compound & space group & case & theory & remark & isotropic ³⁵Cl hyperfine coupling a [MHz] & axial ³⁵Cl hyperfine coupling b (A∥ = a + 2b) [MHz] \\
\hline
monoclinic ZrO$_2$ & #14 & nearest-neighbor Cl$_\text{O}$–Ta$_\text{Zr}$ pair, charge 0, spin 1, on the O site with 3 Zr at a mean 2.09 Å, about C1 symmetry, nucleus: Cl with 1 Ta at 2.36 Å, 2 Zr at 2.44 to 2.61 Å and 3 O at 2.65 to 2.71 Å, part of the defect, 2.36 Å from the atom with the most spin & PBEsol on HSE06 geometries & the isotropic part lacks core polarization; in a test radical the isotropic part was over 25% off the all-electron value & -2.02 & -0.80 \\